First-principles data

We ran HSE06 on r2SCAN geometries on a Zn atom (bonded to 5 O at 1.94 to 2.10 Å) in amorphous Ga-Zn oxide (Ga:Zn = 1:2) (defect-free, quenched sample 3) (remark: such values missed their lab check; a learned potential made the glass) and found that its quadrupole coupling C_Q of ⁶⁷Zn is 14.7 MHz.
When the reaction step from Al(CH$_3$)$_3$F* and WF$_5$* to Al(CH$_3$)$_2$F* and W(CH$_3$)F$_5$* on the W(110) facet is calculated with harmonic transition-state theory on r2SCAN+rVV10//rev-vdW-DF2 (remark: the same calculation in rev-vdW-DF2 missed its lab check on barriers; a pose with a barely broken bond is lower; a lower path, on which other bonds change too, may exist; the path's real top is probably higher; a lower minimum lies just before the saddle; only an estimate, as no saddle converged; further bonds break past the saddle), the log10 of the forward rate constant in s⁻¹ (200 °C, per site at unit coverages) is 5.2, the log10 of the forward rate constant in s⁻¹ (300 °C, per site at unit coverages) is 6.6 and the log10 of the forward rate constant in s⁻¹ (400 °C, per site at unit coverages) is 7.5.
When Si-O scission in Si(CH$_2$NH$_2$)(OH)$_2$-OSiH$_3$ by H$_3$O⁺-mediated hydrolysis in water, modelling a low-k film or a silane-derived monolayer (associative pathway, 3 additional explicit waters, etchant concentration 1 mol/L) is calculated with PBE0-D3(BJ)/SMD//B3LYP-D4 (remark: this method missed its lab check), the Gibbs energy of the reactant complex relative to the separated reactants (25 °C) is -46.7 kJ/mol, the Gibbs energy of the intermediate relative to the separated reactants (adduct, 25 °C) is 22.3 kJ/mol and the Gibbs energy of the product complex relative to the separated reactants (25 °C) is -33.6 kJ/mol.
We ran r2SCAN molecular dynamics on the boron recoil atom in BN (hexagonal BN structure, bonded to 3 N, 192-atom cell at 0 K, at r2SCAN+rVV10's lattice, kicked about 3° off [10-10], 59° from pointing at a bonded neighbour, on a line that passes 0.1 Å from the N atom 2.9 Å ahead, one trajectory after a recoil of 67.5 eV) and found that its kinetic energy of the struck atom (at 23.33 fs) is 2.02 eV, its kinetic energy of the struck atom (at 35.21 fs) is 3.41 eV, its kinetic energy of the struck atom (at 50.65 fs) is 3.41 eV, its kinetic energy of the struck atom (at 77.15 fs) is 1.25 eV, its kinetic energy of the struck atom (at 115.13 fs) is 0.72 eV and its kinetic energy of the struck atom (at 171.07 fs) is 0.65 eV.